Formula & Case & Theory & Remark & Segregation energy from its most stable form, off the lattice sites beside an empty Si site, in bulk TiSi2 (negative if bound) (most stable site) [eV] \\
\hline
C substituting for Si at the coincidence interface of C54 TiSi2(001) with bcc Ta(110) & one solute atom per 1.18 nm², matched at 6:15 surface cells, rotated by 10.7°, Ta strained by 1.6% and 0.2%, with a the shortest axis and c the longest & RPBE & not checked against measurements; an idealized interface, with no sites tried inside the Ta; a lower, rearranged form isn't counted; the solute relaxes over 1 Å off that site & -2.35 \\